Simulation summary

RPBE//rev-vdW-DF2 predicts that the decomposition of surface-bound CHC to surface-bound C2 and H on Ru(0001) with 3.9 coadsorbed O atoms per nm² (1.02 nm² of surface per periodic cell) (remark: the layer rearranges into a higher form than its reference, and a lower one may exist) has a forward activation barrier from the adsorbed reactant of 1.47 eV, a reverse activation barrier from the separately adsorbed products of 0.63 eV and a transition-state destabilisation relative to the clean surface, both energies referenced to the gas (positive = less stable) of 0.77 eV.